Computed values

Task: estimate the DFT-r2SCAN result for MoIr3 (P63/mmc).
Answer: theoretical density 19.42 g cm⁻³, E$_{coh}$ per atom 7.11 eV per atom and electronic density of states at the Fermi level N(E$_F$) 0.53 per eV per atom

Task: estimate the DFT-PBE result for Li$_8$SnAs (#166).
Answer: theoretical density 2.41 g cm⁻³, E$_{coh}$ per atom 2.33 eV per atom and electronic density of states at the Fermi level N(E$_F$) 0.17 per eV per atom

Q: What does DFT-PBE give for LaMn$_2$As$_2$ (#139)?
A: The theoretical density is 6.76 g cm⁻³, the E$_{compound}$ − E$_{competing}$ phases is 55 meV per atom, the E$_{coh}$ per atom is 4.28 eV per atom and the electronic density of states at the Fermi level N(E$_F$) is 0.72 per eV per atom.

Task: estimate the optB86b-vdW result for PbAlSnBr$_7$ (#143).
Answer: theoretical density 4.30 g cm⁻³ and E$_{compound}$ − E$_{competing}$ phases 64 meV per atom

Q: What does r²SCAN+U give for Ca$_5$Ti$_5$Ge$_2$F$_{38}$ (#2)?
A: The theoretical density is 2.79 g cm⁻³ and the E$_{compound}$ − E$_{competing}$ phases is -3 meV per atom.

Task: estimate the r²SCAN+rVV10 result for Mg$_3$MnO$_4$ (#59).
Answer: theoretical density 3.51 g cm⁻³ and E$_{coh}$ per atom 5.21 eV per atom

Q: What does DFT-r2SCAN give for ReO3-type CaHfF$_6$?
A: The theoretical density is 3.60 g cm⁻³, the E$_{compound}$ − E$_{competing}$ phases is 27 meV per atom and the E$_{coh}$ per atom is 5.86 eV per atom.

Q: What does r²SCAN+U+rVV10 give for KNiFeCl6 (P21/m)?
A: The theoretical density is 2.98 g cm⁻³ and the E$_{compound}$ − E$_{competing}$ phases is 102 meV per atom.

Q: What does rev-vdW-DF2 give for BaLuAuSe$_3$ (#63)?
A: The theoretical density is 7.98 g cm⁻³ and the E$_{compound}$ − E$_{competing}$ phases is 26 meV per atom.

Q: What does DFT-r2SCAN give for NaVCl$_3$ (#63)?
A: The theoretical density is 2.43 g cm⁻³, the E$_{compound}$ − E$_{competing}$ phases is 107 meV per atom and the E$_{coh}$ per atom is 3.69 eV per atom.

Task: estimate the DFT-r2SCAN result for RbMn$_2$CuAs$_2$ (#139).
Answer: theoretical density 4.80 g cm⁻³, E$_{compound}$ − E$_{competing}$ phases 81 meV per atom and E$_{coh}$ per atom 3.24 eV per atom

Task: estimate the r²SCAN+rVV10 result for V$_3$TeBr$_7$ (#156).
Answer: theoretical density 4.84 g cm⁻³, E$_{compound}$ − E$_{competing}$ phases 71 meV per atom and E$_{coh}$ per atom 3.57 eV per atom

Q: What does DFT-r2SCAN give for Li$_4$Sn (#166)?
A: The theoretical density is 2.71 g cm⁻³, the E$_{compound}$ − E$_{competing}$ phases is 16 meV per atom, the E$_{coh}$ per atom is 2.30 eV per atom and the electronic density of states at the Fermi level N(E$_F$) is 0.19 per eV per atom.

In experiments on Sb2(HPO3)3 (P-1), the density is 3.33 g/cm³ (triclinic, single crystal).
Task: estimate the r²SCAN+rVV10 result for Sb$_2$(HPO$_3$)$_3$ (#2).
Answer: theoretical density 3.47 g cm⁻³, E$_{compound}$ − E$_{competing}$ phases 50 meV per atom and E$_{coh}$ per atom 4.51 eV per atom

Task: estimate the DFT-r2SCAN result for ZrTcB$_4$ (#65).
Answer: theoretical density 6.68 g cm⁻³, E$_{compound}$ − E$_{competing}$ phases 94 meV per atom, E$_{coh}$ per atom 6.79 eV per atom and electronic density of states at the Fermi level N(E$_F$) 0.29 per eV per atom

Task: estimate the r²SCAN+U result for Ti$_2$VO$_6$ (#141).
Answer: theoretical density 3.97 g cm⁻³, E$_{compound}$ − E$_{competing}$ phases 33 meV per atom and electronic density of states at the Fermi level N(E$_F$) 0.03 per eV per atom

Q: What does DFT-r2SCAN give for Ce2Co5P3 (P-4m2)?
A: The theoretical density is 7.77 g cm⁻³, the E$_{coh}$ per atom is 5.01 eV per atom and the electronic density of states at the Fermi level N(E$_F$) is 0.307 per eV per atom.

Task: estimate the r²SCAN+rVV10 result for RbMo4O12 (C2/m, monoclinic).
Answer: theoretical density 4.19 g cm⁻³, E$_{compound}$ − E$_{competing}$ phases 10 meV per atom, E$_{coh}$ per atom 5.64 eV per atom and electronic density of states at the Fermi level N(E$_F$) 0.08 per eV per atom

Task: estimate the r²SCAN+D3 result for perovskite SrHfS$_3$.
Answer: theoretical density 5.24 g cm⁻³ and E$_{compound}$ − E$_{competing}$ phases -32 meV per atom

Q: What does r²SCAN+rVV10 give for BaHfTe3 (P63/mmc)?
A: The theoretical density is 6.79 g cm⁻³, the E$_{coh}$ per atom is 4.64 eV per atom and the electronic density of states at the Fermi level N(E$_F$) is 0.217 per eV per atom.

Task: estimate the DFT-r2SCAN result for TbPt3Ge4 (C2/m, monoclinic).
Answer: theoretical density 11.98 g cm⁻³

Task: estimate the DFT-PBE result for V3B4As2 (P-3m1).
Answer: theoretical density 6.05 g cm⁻³, E$_{compound}$ − E$_{competing}$ phases 82 meV per atom, E$_{coh}$ per atom 5.79 eV per atom and electronic density of states at the Fermi level N(E$_F$) 0.64 per eV per atom

Q: What does rVV10 give for CuScP$_2$Se$_6$ (#146)?
A: The theoretical density is 4.27 g cm⁻³.

Q: What does r²SCAN+rVV10 give for Cs2KSb (F-43m)?
A: The theoretical density is 4.10 g cm⁻³, the E$_{compound}$ − E$_{competing}$ phases is 9 meV per atom and the E$_{coh}$ per atom is 1.89 eV per atom.

Task: estimate the r²SCAN+U+rVV10 result for VMoCl4 (P2/c).
Answer: theoretical density 3.33 g cm⁻³ and E$_{compound}$ − E$_{competing}$ phases 131 meV per atom

Task: estimate the r²SCAN+rVV10 result for Sr4Ag2C6Se5 (P-1).
Answer: theoretical density 4.89 g cm⁻³, E$_{compound}$ − E$_{competing}$ phases 51 meV per atom, E$_{coh}$ per atom 5.44 eV per atom and electronic density of states at the Fermi level N(E$_F$) 0.01 per eV per atom

Q: What does DFT-PBE give for NaNi$_2$SbO$_6$ (#146)?
A: The theoretical density is 5.49 g cm⁻³ and the E$_{coh}$ per atom is 4.27 eV per atom.

In experiments on MoF3 (VF3 type, rhombohedral, R-3c), the density is 4.64 g/cm³ (powder, directly observed density, not X-ray).
Task: estimate the DFT-r2SCAN result for MoF$_3$ (#139).
Answer: theoretical density 3.88 g cm⁻³, E$_{compound}$ − E$_{competing}$ phases 17 meV per atom and E$_{coh}$ per atom 4.65 eV per atom

Q: What does DFT-r2SCAN give for ordered UAs$_{0.5}$P$_{0.5}$ (#10)?
A: The theoretical density is 9.87 g cm⁻³, the E$_{compound}$ − E$_{competing}$ phases is 19 meV per atom, the E$_{coh}$ per atom is 5.55 eV per atom and the electronic density of states at the Fermi level N(E$_F$) is 0.63 per eV per atom.

Task: estimate the DFT-r2SCAN result for LuOsGe (#189).
Answer: theoretical density 13.55 g cm⁻³, E$_{compound}$ − E$_{competing}$ phases 200 meV per atom, E$_{coh}$ per atom 5.87 eV per atom and electronic density of states at the Fermi level N(E$_F$) 0.49 per eV per atom

Q: What does DFT-r2SCAN give for LiMnAlSb$_2$ (#115)?
A: The theoretical density is 4.24 g cm⁻³ and the E$_{coh}$ per atom is 3.04 eV per atom.

Q: What does DFT-r2SCAN give for Li3Ga3(BO3)4 (I-43d)?
A: The theoretical density is 2.74 g cm⁻³, the E$_{compound}$ − E$_{competing}$ phases is 52 meV per atom and the E$_{coh}$ per atom is 5.64 eV per atom.